DFT results

gas-phase reaction GaI → Ga + I
functional: PBE0-D3(BJ)
length of the Ga-I bond to the dissociating ligand before dissociation: 2.590 Å
Wiberg-Mayer bond order to the leaving group (total): 1.25
relaxed bond force constant k_relaxed for the bond that dissociates: 119 N/m
atoms-in-molecules (AIM) charge on the leaving ligand in the reactant: -0.55 e
unrelaxed electronic dissociation energy: 369 kJ mol⁻¹

the gas-phase reaction GaCl2I → GaCl2 + I
functional: PBE0-D3(BJ)
length of the Ga-I bond to the dissociating ligand before dissociation: 2.443 Å
Wiberg-Mayer bond order to the leaving group (total): 1.14
relaxed bond force constant k_relaxed for the bond that dissociates: 187 N/m
atoms-in-molecules (AIM) charge on the leaving ligand in the reactant: -0.34 e
unrelaxed electronic dissociation energy: 311 kJ mol⁻¹